Computed values

compound & system & theory & remark & thermodynamic threshold energy at 0 K [eV] \\
\hline
gas-phase dissociative ionization e⁻ + Cu(acac)(thf) → Cu(thf) + acac⁺ (rearranged) + 2 e⁻ & acac: acetylacetonato, thf: tetrahydrofuran & B2GP-PLYP-D3(BJ)//ωB97X-D3(BJ) & not checked against measurements & 12.48 \\
gas-phase dissociative ionization e⁻ + SbCl2(OtBu) → SbCl2⁺ + OtBu + 2 e⁻ & - & r2SCAN-D4//ωB97X-D3(BJ) & not checked against measurements & 11.28 \\
gas-phase dissociative electron attachment e⁻ + MoEtCl4 → MoCl4⁻ + C2H5 & - & CCSD(T)//ωB97X-D3(BJ) & not checked against measurements; some of this molecule's thresholds have a large triples correction & -1.76 \\
gas-phase dissociative electron attachment e⁻ + LaCl3(SMe2) → LaCl2(SMe2)⁻ + Cl & - & CCSD(T)//ωB97X-D3(BJ) & not checked against measurements; a ground state's spin is unsure & 4.64 \\
gas-phase DEA channel Mn(CF3)(CO)4 + e⁻ → Mn(CO)4⁻ + CF3 & - & r2SCAN-D4//ωB97X-D3(BJ) & not checked against measurements; the double hybrid and the other functionals disagree & 0.08 \\
gas-phase dissociative electron attachment e⁻ + Cr(CO)4(NMe3) → Cr(CO)3(NMe3)⁻ + CO & - & B2GP-PLYP-D3(BJ)//ωB97X-D3(BJ) & not checked against measurements; the double hybrid and the other functionals disagree; spin-contaminated & 2.24 \\
the gas-phase ion-pair formation e⁻ + SbMe2(NEt2) → SbMe(NEt2)⁺ + CH3⁻ + e⁻ & - & r2SCAN-D4//ωB97X-D3(BJ) & not checked against measurements & 8.53 \\
gas-phase dissociative electron attachment e⁻ + Zr(OMe)4(OMe2) → Zr(OMe)4⁻ + Me2O & - & PBE0-D3(BJ)//ωB97X-D3(BJ) & not checked against measurements & 0.86 \\